{"compound": "orthorhombic barium nickel oxide (Ba4Ni3O9)", "space_group": "Imm2", "method": "r2SCAN+U", "computed least direct gap [eV]": 1.44}
{"compound": "spinel MgFe2O4", "method": "r2SCAN+U", "computed least direct gap [eV]": 1.99}
{"compound": "K2ReBr2Cl4", "space_group": "I4/m", "method": "r2SCAN+rVV10", "largest atomic moment [μB]": 1.82, "magnetisation [T]": 0.00, "lead of parallel spins over the best other order [meV per magnetic atom]": -14}
{"compound": "monoclinic tungsten manganese boride (WMn3B4)", "space_group": "Pm", "method": "r2SCAN meta-GGA", "net moment [μB/atom]": 0.9}
{"compound": "orthorhombic cesium copper oxide (CsCuO2)", "space_group": "Cmcm", "method": "HSE06 hybrid DFT", "computed band gap [eV]": 3.1}
{"compound": "orthorhombic yttrium magnesium scandium oxide (YMgScO4)", "space_group": "Cmc21", "method": "DFT (PBE)", "energy of formation [eV/atom]": -3.2}
{"compound": "YCoRu3B4", "space_group": "P21/m", "method": "r2SCAN meta-GGA", "net moment [μB/atom]": 0.0}
{"compound": "tetragonal silver cobalt iodide (Ag2CoI4)", "space_group": "I-42m", "method": "a test of r2SCAN+U+rVV10's magnetic order (no splitting calculated)", "mean altermagnetic splitting in HSE06 [eV]": 0.000}
{"compound": "hexagonal V5C4P", "space_group": "P-6m2", "method": "DFT (PBE)", "density [g/cm³]": 5.66, "energy above competing phases [meV/atom]": 97, "cohesive energy [eV/atom]": 6.68, "states at Fermi level [per eV per atom]": 0.64}
{"compound": "NaBeAsO4", "space_group": "Pc", "method": "HSE06 hybrid DFT", "computed least direct gap [eV]": 6.48}
{"compound": "monoclinic rubidium lanthanum lutetium oxide (Rb2LaLuO4)", "space_group": "P2/m", "method": "r2SCAN meta-GGA", "computed least direct gap [eV]": 3.45}
{"compound": "Rb2NiS2", "space_group": "Immm", "method": "r2SCAN meta-GGA", "density [g/cm³]": 3.92, "energy above competing phases [meV/atom]": 19, "cohesive energy [eV/atom]": 3.40}